Task: estimate the DFT (r2SCAN) result for SrCdGe (space group Pnma).
Answer: Cd 4d orbital occupancy per atom 10, occupied Cd 4d band center relative to the Fermi level -9.52 eV, Ge 4s orbital occupancy per atom 1.7, occupied Ge 4s band center relative to the Fermi level -8.48 eV, Ge 4p orbital occupancy per atom 4.2 and occupied Ge 4p band center relative to the Fermi level -2.25 eV

Q: What does DFT (r2SCAN) give for Y$_2$PSe (space group Pmmn)?
A: The Y 4d orbital occupancy per atom is 2.1, the P 3p orbital occupancy per atom is 4.0, the occupied P 3p band center relative to the Fermi level is -3.41 eV, the Se 4p orbital occupancy per atom is 4.7 and the occupied Se 4p band center relative to the Fermi level is -4.89 eV.

Q: What does r2SCAN+rVV10 give for Cs2SiS3 (space group C2/m)?
A: The Cs 5p orbital occupancy per atom is 6.0, the cesium 5p band centre (filled states only, valence band top at zero) is -7.52 eV, the Si 3p orbital occupancy per atom is 2.2, the S 3p orbital occupancy per atom is 4.9 and the sulfur 3p band centre (filled states only, valence band top at zero) is -1.62 eV.

Task: estimate the DFT (r2SCAN) result for Mg6MnN5 (space group P63/mcm).
Answer: Mn 3d orbital occupancy per atom 5.5, manganese 3d band centre (filled states only, valence band top at zero) -2.64 eV, N 2p orbital occupancy per atom 4.8 and nitrogen 2p band centre (filled states only, valence band top at zero) -2.95 eV

Q: What does DFT (r2SCAN) give for cubic K2LiAlF6 (space group Fm-3m)?
A: The K 3p orbital occupancy per atom is 6.0, the potassium 3p band centre (filled states only, valence band top at zero) is -9.04 eV, the Al 3p orbital occupancy per atom is 0.5, the aluminum 3p band centre (filled states only, valence band top at zero) is -2.78 eV, the F 2p orbital occupancy per atom is 5.8 and the fluorine 2p band centre (filled states only, valence band top at zero) is -1.39 eV.

Task: estimate the r2SCAN+rVV10 result for C$_{28}$H$_{26}$N$_4$NiS$_4$ (space group P-1).
Answer: C 2p orbital occupancy per atom 2.7, carbon 2p band centre (filled states only, valence band top at zero) -5.80 eV, S 3p orbital occupancy per atom 4.3 and sulfur 3p band centre (filled states only, valence band top at zero) -3.27 eV

Q: What does DFT (r2SCAN) give for intermetallic YScZn$_2$ (space group Fm-3m)?
A: The Y 4d orbital occupancy per atom is 2.8, the occupied Y 4d band center relative to the Fermi level is -1.85 eV, the Sc 3d orbital occupancy per atom is 1.9, the occupied Sc 3d band center relative to the Fermi level is -1.45 eV, the Zn 3d orbital occupancy per atom is 9.9 and the occupied Zn 3d band center relative to the Fermi level is -7.21 eV.

Q: What does DFT (r2SCAN) give for the strontium lutetium silver sulfide SrLuAgS$_3$ (space group C2/m)?
A: The Ag 4d orbital occupancy per atom is 9.8, the silver 4d band centre (filled states only, valence band top at zero) is -3.61 eV, the Lu 5d orbital occupancy per atom is 1.9, the Lu 4f orbital occupancy per atom is 14, the lutetium 4f band centre (filled states only, valence band top at zero) is -4.87 eV and the S 3p orbital occupancy per atom is 5.0.

Q: What does r2SCAN+U+rVV10 give for the cesium copper mercury chloride Cs$_3$Cu$_2$HgCl$_9$ (space group P-3m1)?
A: The Cs 5p orbital occupancy per atom is 6.0, the occupied Cs 5p band center relative to the Fermi level is -6.34 eV, the Cu 3d orbital occupancy per atom is 9.5, the occupied Cu 3d band center relative to the Fermi level is -2.81 eV, the Hg 5d orbital occupancy per atom is 9.9 and the occupied Hg 5d band center relative to the Fermi level is -6.13 eV.

Task: estimate the DFT (r2SCAN) result for La3NiRh (space group C2/m).
Answer: La 5d orbital occupancy per atom 2.1, occupied La 5d band center relative to the Fermi level -1.87 eV, La 4f orbital occupancy per atom 0.2, occupied La 4f band center relative to the Fermi level -1.87 eV, Ni 3d orbital occupancy per atom 8.9 and occupied Ni 3d band center relative to the Fermi level -1.90 eV

Q: What does r2SCAN+U give for NpNbO4 (space group C2/c)?
A: The Np 6d orbital occupancy per atom is 1.1, the neptunium 6d band centre (filled states only, valence band top at zero) is -5.63 eV, the Np 5f orbital occupancy per atom is 4.1, the neptunium 5f band centre (filled states only, valence band top at zero) is -0.28 eV, the Nb 4d orbital occupancy per atom is 2.6 and the niobium 4d band centre (filled states only, valence band top at zero) is -6.11 eV.

Q: What does DFT (r2SCAN) give for the titanium vanadium palladium nitride TiV$_2$PdN (space group P4/mmm)?
A: The N 2p orbital occupancy per atom is 4.2 and the occupied N 2p band center relative to the Fermi level is -5.74 eV.